Calculated properties

[harmonic transition-state theory on r2SCAN+rVV10//rev-vdW-DF2] reaction Ru(tmm)(CO)3* → Ru(tmm)(CO)2* + CO* on Ru(10-15) precovered with 8.9 CO per nm², 1.69 nm² cell, tmm: trimethylenemethane (remark: the same calculation in rev-vdW-DF2 missed its lab check on clean surfaces' barriers; an adsorbed state may be short-lived; may be too fast, as any rise to the separated fragments isn't counted): log10 of the forward rate constant in s⁻¹ at 200 °C = 11.8, log10 of the forward rate constant in s⁻¹ at 300 °C = 11.9, log10 of the forward rate constant in s⁻¹ at 400 °C = 12.0
[harmonic transition-state theory on RPBE//rev-vdW-DF2] Ir(100) surface reaction cyclo[C(CH₂CO)CHCHCHCH](ad) → cyclo[C(CH₂)CHCHCHCH](ad) + CO(ad): log10 of the forward rate constant in s⁻¹ at 200 °C = 8.0, log10 of the forward rate constant in s⁻¹ at 300 °C = 9.1, log10 of the forward rate constant in s⁻¹ at 400 °C = 9.9, log10 of the reverse rate coefficient in s⁻¹ per surface site at 300 °C, for unit coverages of the reacting species = -3.7
[harmonic transition-state theory on r2SCAN+rVV10//rev-vdW-DF2] the reaction CH3C(N)NC* → CH2C(N)NC* + H* on Al/Ru-terminated RuAl(110) (remark: the same calculation in rev-vdW-DF2 missed its lab check on barriers; the slab's lower magnetic state isn't used): log10 of the forward rate constant in s⁻¹ at 200 °C = 3.9, log10 of the forward rate constant in s⁻¹ at 300 °C = 5.4, log10 of the forward rate constant in s⁻¹ at 400 °C = 6.4, log10 of the reverse rate coefficient in s⁻¹ per surface site at 300 °C, for unit coverages of the reacting species = 5.5
[harmonic transition-state theory on rev-vdW-DF2] bond-breaking step CH₃CH₂I* → CH₂CH₂I* + hydrogen adatom on rhodium (111) with a preadsorbed CO density of 9.9 nm⁻², A = 1.01 nm² (remark: this method missed its lab check on clean surfaces' barriers): log10 of the forward rate constant in s⁻¹ at 200 °C = -0.8, log10 of the forward rate constant in s⁻¹ at 300 °C = 1.4, log10 of the forward rate constant in s⁻¹ at 400 °C = 2.9, log10 of the reverse rate coefficient in s⁻¹ per surface site at 300 °C, for unit coverages of the reacting species = 9.3, log10 of the reactive sticking coefficient at 300 °C, neglecting site blocking by the layer = -8.3
[harmonic transition-state theory on optB88-vdW//rev-vdW-DF2] (CH₃)₃CNH₂* → (CH₃)₃CNH* + H* on Mo(110) already carrying 10.7 × 10¹⁴ F adatoms/cm², A = 1.12 nm² (remark: the same calculation in rev-vdW-DF2 missed its lab check on clean surfaces' barriers; the layer rearranges into a higher form than its reference, and a lower one may exist; the layer has a lower arrangement that the search missed; may be too fast, as any rise to the separated fragments isn't counted): log10 of the forward rate constant in s⁻¹ at 200 °C = 2.3, log10 of the forward rate constant in s⁻¹ at 300 °C = 4.1, log10 of the forward rate constant in s⁻¹ at 400 °C = 5.4
[harmonic transition-state theory on optB88-vdW//rev-vdW-DF2] the reaction Ni(Me-amd)2* → Ni(CH3NC(CH3)NCH2)(Me-amd)* + H* on Ni/Si-terminated NiSi(111) precovered with 1.3 Me-amd per nm², 1.54 nm² cell, Me-amd: N,N'-dimethylacetamidinate (remark: the same calculation in rev-vdW-DF2 missed its lab check on clean surfaces' barriers; may be too fast, as any rise to the separated fragments isn't counted): log10 of the forward rate constant in s⁻¹ at 200 °C = 3.1, log10 of the forward rate constant in s⁻¹ at 300 °C = 4.8, log10 of the forward rate constant in s⁻¹ at 400 °C = 6.0, log10 of the reactive sticking coefficient at 300 °C, neglecting site blocking by the layer = 0.0
[harmonic transition-state theory on rev-vdW-DF2] reaction Ni(CH2CHCH2)(Cp)* → Ni(cyclo[CCHCHCHCH])(CH2CHCH2)* + H* on Al/Ni-terminated NiAl(110) precovered with 10.7 H per nm², A = 0.94 nm² (remark: this method missed its lab check on clean surfaces' barriers; may be too fast, as any rise to the separated fragments isn't counted): log10 of the forward rate constant in s⁻¹ at 200 °C = 1.6, log10 of the forward rate constant in s⁻¹ at 300 °C = 3.4, log10 of the forward rate constant in s⁻¹ at 400 °C = 4.7, log10 of the reactive sticking coefficient at 300 °C, neglecting site blocking by the layer = -8.9
[harmonic transition-state theory on optB88-vdW//rev-vdW-DF2] NH* + O* → OH* + N* step on the Hf/N-terminated (100) facet of HfN (remark: the same calculation in rev-vdW-DF2 missed its lab check on barriers): log10 of the forward rate constant in site⁻¹ s⁻¹ at 200 °C and unit coverages = 2.2, log10 of the forward rate constant in site⁻¹ s⁻¹ at 300 °C and unit coverages = 3.9, log10 of the forward rate constant in site⁻¹ s⁻¹ at 400 °C and unit coverages = 5.1, log10 of the reverse rate coefficient in s⁻¹ per surface site at 300 °C, for unit coverages of the reacting species = 11.0